First-principles data

crystal & space group & method & result \\
\hline
lanthanum molybdenum nitride (LaMoN$_{3}$) & R-3 & r²SCAN & density 6.63 g/cm³; energy above competing phases 187 meV/atom; cohesive energy 5.70 eV/atom \\
Sr2YF7 & I4 & r²SCAN & energy of formation -4.36 eV/atom \\
Sc2MnAlBi & P4/nmm & r2SCAN+rVV10 & largest atomic moment 3.67 μB; magnetisation 0.00 T; size of the spin polarisation at Fermi level 0.00 %; lead of parallel spins over the best other order -140 meV per magnetic atom \\
vanadium rhenium oxide (V$_{2}$ReO$_{7}$) & Pa-3 & HSE06 & energy of formation -2.14 eV/atom \\